amorphous oxide of In and Zn in the atomic ratio 2:1, In atom (bonded to 5 O at 2.12 to 2.21 Å), undefected host, quenched structure no. 2 / HSE06 on r2SCAN geometries (remark: such values missed their lab check, which had only other elements; a learned potential made the glass) / quadrupole coupling C_Q of ¹¹⁵In 284 MHz
amorphous In-Ga-Zn oxide (In:Ga:Zn = 2:1:1), In atom (bonded to 5 O; 2.95 Å from the defect) at interstitial H (charge -1; as a hydroxyl; nearest metals Zn at 2.1 Å, Zn at 2.3 Å, Ga at 2.3 Å, In at 2.7 Å and In at 3.0 Å) / r²SCAN (remark: such values missed their lab check, which had only other elements; a learned potential made the glass; it may ionize in a larger cell; metals trap two of the electrons, and in HSE06 such forms are almost never as stable as charge +1) / quadrupole coupling C_Q of ¹¹⁵In 192 MHz / field-gradient asymmetry η 0.32
amorphous InGaZnO4 of low density (4.75 g/cm³), In atom (bonded to 5 O and 1 H; to 6 O without the defect; 2.28 Å from the defect) at an O vacancy holding one H (charge +1; as H on metal; the missing O was bonded to 2 In and 1 Ga; nearest metals Ga at 1.8 Å, In at 2.3 Å, In at 2.4 Å, Ga at 3.3 Å and Zn at 3.4 Å) / LAK on r2SCAN geometries (remark: such values missed their lab check, which had only other elements; a learned potential made the glass; the sign means little, as η is near 1) / quadrupole coupling C_Q of ¹¹⁵In -163 MHz
amorphous multicomponent oxide with In, Ga and Zn cations in a mole ratio of 1:1:4, In atom (bonded to 5 O at 2.12 to 2.20 Å), undefected host, quenched structure no. 1 / r²SCAN (remark: such values missed their lab check, which had only other elements; a learned potential made the glass) / quadrupole coupling C_Q of ¹¹⁵In 210 MHz / field-gradient asymmetry η 0.49
amorphous multicomponent oxide with In, Ga and Zn cations in a mole ratio of 4:1:1, In atom (bonded to 6 O; 2.46 Å from the defect) at interstitial H (charge -1; as a hydroxyl; nearest metals In at 2.3 Å, Zn at 2.4 Å, In at 2.5 Å, Zn at 2.5 Å and In at 2.7 Å) / LAK on r2SCAN geometries (remark: such values missed their lab check, which had only other elements; a learned potential made the glass; it may ionize in a larger cell; metals trap two of the electrons, and in HSE06 such forms are almost never as stable as charge +1) / quadrupole coupling C_Q of ¹¹⁵In 261 MHz
amorphous multicomponent oxide with In, Ga and Zn cations in a mole ratio of 4:2:3, In atom (bonded to 4 O at 2.03 to 2.12 Å), undefected host, quenched structure no. 3 / HSE06 on r2SCAN geometries (remark: such values missed their lab check, which had only other elements; a learned potential made the glass) / quadrupole coupling C_Q of ¹¹⁵In 355 MHz
amorphous In-Ga-Zn oxide (In:Ga:Zn = 3:1:1), In atom (bonded to 5 O; to 6 O without the defect; 3.75 Å from the defect) at an O vacancy holding two H (charge 0; as two H on metals; the missing O was bonded to 3 In and 1 Ga; nearest metals Ga at 1.8 Å, In at 2.3 Å, In at 2.7 Å, In at 2.7 Å and In at 3.4 Å) / r²SCAN (remark: such values missed their lab check, which had only other elements; a learned potential made the glass) / quadrupole coupling C_Q of ¹¹⁵In 209 MHz / field-gradient asymmetry η 0.82
amorphous oxide of In and Ga in the atomic ratio 3:1, In atom (neighbours O at 2.07, 2.07, 2.12, 2.18 and 2.34 Å; nearest metal In at 3.08 Å; 3.35 Å from the defect) at interstitial H (charge +1; as a hydroxyl; nearest metals Ga at 2.3 Å, In at 2.6 Å, In at 2.8 Å, In at 3.0 Å and In at 3.0 Å) / HSE06 on r2SCAN geometries (remark: such values missed their lab check, which had only other elements; a learned potential made the glass) / quadrupole coupling C_Q of ¹¹⁵In -186 MHz / field-gradient asymmetry η 0.54
amorphous multicomponent oxide with In, Ga and Zn cations in a mole ratio of 10:1:1, In atom (neighbours O at 2.10, 2.11, 2.15, 2.27 and 2.34 Å; H at 1.89 Å; nearest metal Zn at 2.93 Å; 1.89 Å from the defect) at interstitial H (charge -1; as H on metal; nearest metals In at 1.9 Å, In at 1.9 Å, In at 2.4 Å, Zn at 2.7 Å and In at 3.0 Å) / HSE06 on r2SCAN geometries (remark: such values missed their lab check, which had only other elements; a learned potential made the glass; usually not the lowest form at this charge) / quadrupole coupling C_Q of ¹¹⁵In 279 MHz / field-gradient asymmetry η 0.34
amorphous oxide of In and Zn in the atomic ratio 1:3, In atom (bonded to 5 O; 3.27 Å from the defect) at interstitial H (charge -1; as a hydroxyl; nearest metals Zn at 2.2 Å, Zn at 2.4 Å, Zn at 2.4 Å, In at 2.6 Å and Zn at 2.7 Å) / LAK on r2SCAN geometries (remark: such values missed their lab check, which had only other elements; a learned potential made the glass; it may ionize in a larger cell; metals trap two of the electrons, and in HSE06 such forms are almost never as stable as charge +1; includes a lasting rearrangement of the glass) / quadrupole coupling C_Q of ¹¹⁵In 191 MHz
amorphous In-Ga-Zn oxide (In:Ga:Zn = 2:1:2), In atom (bonded to 6 O; 3.49 Å from the defect) at an O vacancy (charge +2; the missing O was bonded to 1 Ga and 3 Zn; nearest metals Ga at 2.1 Å, Zn at 2.2 Å, Zn at 2.3 Å, Zn at 2.7 Å and Zn at 3.2 Å) / r²SCAN (remark: such values missed their lab check, which had only other elements; a learned potential made the glass; includes a lasting rearrangement of the glass) / quadrupole coupling C_Q of ¹¹⁵In 152 MHz / field-gradient asymmetry η 0.57
In2O3 in the amorphous phase, In atom (bonded to 6 O; 3.51 Å from the defect) at interstitial H (charge +1; as a hydroxyl; nearest metals In at 2.6 Å, In at 2.6 Å, In at 2.9 Å, In at 3.0 Å and In at 3.2 Å) / LAK on r2SCAN geometries (remark: such values missed their lab check, which had only other elements; a learned potential made the glass) / quadrupole coupling C_Q of ¹¹⁵In -134 MHz